Calculated properties

[r2SCAN+U] BaCoPaO5 (C2/c, no. 15): conduction-band effective mass = 39.00 m0